Calculated properties

RPBE//rev-vdW-DF2 gives Al(C2H5)3 on the Al/Ir-terminated (110) surface of IrAl at an initial Cl coverage of 6.8 atoms nm⁻² (cell cross-section 1.02 nm^2) (remark: the same calculation in rev-vdW-DF2 missed its lab check on clean surfaces; an adsorbed state may be short-lived; it may split as it lands) an adsorption energy ΔE_ads (exothermic negative) of 0.30 eV.

transition-state theory on r2SCAN+rVV10 predicts that the reaction O-H* + O-SnI3* → (O)2SnI2* + HI (later ligand exchange; following O-H* + SnI4 → O-SnI3* + HI; the grafted Sn is bonded to one O of the surface) on amorphous SiO2 with 4.1 OH per nm² (1.45 nm² cell) (remark: this method missed its lab check on barriers; one patch of a glass that a learned potential made) has a log₁₀[k(100 °C)/s⁻¹] for the barrier-crossing step of -4.7, a log₁₀[k(200 °C)/s⁻¹] for the barrier-crossing step of -1.0, a log₁₀[k(300 °C)/s⁻¹] for the barrier-crossing step of 1.4 and a log₁₀[k(400 °C)/s⁻¹] for the barrier-crossing step of 3.1.

r2SCAN predicts that a N-on-O substitution neighboring a Ti-on-Hf substitution (NO–TiHf) in m-HfO2 (O site (4 × Hf, 2.14–2.25 Å), q = -1) has a q_Bader(Hf) for one atom 3.0 Å from the defect center of 2.62 e, a q_Bader(O) for one atom 3.1 Å from the defect center of -1.27 e, a q_Bader(O) for one atom 3.2 Å from the defect center of -1.29 e, a mean Bader charge on 2 O atoms at 3.3 Å from the defect centre of -1.29 e, a q_Bader(O) for one atom 3.4 Å from the defect center of -1.35 e and a q_Bader(O) for one atom 3.6 Å from the defect center of -1.36 e.

HSE06 at r2SCAN's lattice predicts that a Na-on-Sr substitution neighboring H in an interstitial position (Na_Sr–H_i) in antiferrodistortive TiSrO3 (charge state 0, C1 symmetry, close to Cs) (remark: the perfect host has unstable modes in r2SCAN) has a length of the defect's H-O bond of 0.960 Å and a H···O distance from the defect H atom to the nearest acceptor it points toward of 2.238 Å.